With PBEsol, we obtain for Be2SnSiAs4 (I-4) a second-order elastic constant C13 of 49.32 GPa, a second-order elastic constant C33 of 120.5 GPa, a second-order elastic constant C44 of 59.65 GPa and a Poisson's ratio νH in the Hill approximation of 0.228.

With r2SCAN, we obtain for Ir3 Mn1 (P63/mmc, #194) (remark: not the ground state) a second-order elastic constant C13 of 172.7 GPa, a second-order elastic constant C33 of 476.0 GPa, a second-order elastic constant C44 of 94.82 GPa, a maximum spin magnetic moment on a single atom of 3.373 μB, a Poisson's ratio νH in the Hill approximation of 0.292 and a longitudinal sound speed in the polycrystalline material of 4.696 km/s.